First-principles data

r²SCAN gives Ca3Au2Sn2 (C2/m) an avg. Bader vol. (Ca) of 15.1 Å3, an avg. Bader vol. (Au) of 30.6 Å3 and an avg. Bader vol. (Sn) of 41.2 Å3.
r2SCAN shifted to the HSE06 gap predicts that Ba(OH)F (Pmn21) has a direct absorption onset at α = 1 μm⁻¹ of 6.34 eV, a calculated offset of the absorption onset above the band gap of 0.23 eV, a direct absorption onset at α = 10 μm⁻¹ of 7.46 eV, a coefficient of direct absorption for 589 nm light of 0.00 per μm and a theoretical maximum power conversion efficiency of a 0.5 μm thick solar cell from direct absorption of 0.0 %.
r²SCAN gives Ti2ON2 (P1) a minimum titanium–nitrogen bond distance d_min of 1.93 Å and a minimum titanium–oxygen bond distance d_min of 1.94 Å.
r2SCAN+U predicts that Ti5V(PO4)6 (P1) has a principal component of the electric field gradient at the vanadium site of -6.59 ×10²¹ V/m², an asymmetry parameter of the electric field gradient at V of 0.99, a modulus of the vanadium nuclear quadrupole coupling e²Qq/h of 8.29 MHz and a maximum vanadium nuclear quadrupole resonance (NQR) frequency of 1.59 MHz.
r²SCAN predicts that Zr3InN (C2/m) has a modulus of the nitrogen nuclear quadrupole coupling e²Qq/h of 0.124 MHz and a maximum nitrogen nuclear quadrupole resonance (NQR) frequency of 0.097 MHz.
r2SCAN+rVV10 predicts that CdZnTe2 (I-42d) has a principal component of the electric field gradient at the cadmium site of 1.49 ×10²¹ V/m², an asymmetry parameter of the electric field gradient at Cd of 0.00, a principal component of the electric field gradient at the zinc site of -0.35 ×10²¹ V/m², an asymmetry parameter of the electric field gradient at Zn of 0.00, a modulus of the zinc nuclear quadrupole coupling e²Qq/h of 1.03 MHz and a maximum zinc nuclear quadrupole resonance (NQR) frequency of 0.310 MHz.
r2SCAN+rVV10 gives C4H4Br2N2 (P-1) an occupation n_2p per C atom of 2.6, a centroid of the occupied C 2p PDOS (E_VBM = 0) of -5.59 eV, an occupation n_1s per H atom of 0.6, a centroid of the occupied H 1s PDOS (E_VBM = 0) of -6.02 eV, an occupation n_2p per N atom of 3.3 and a centroid of the occupied N 2p PDOS (E_VBM = 0) of -4.75 eV.
r²SCAN gives Ti2Co5AlB2 (P4/mbm) a DOS at the Fermi level of 0.41 per eV per atom.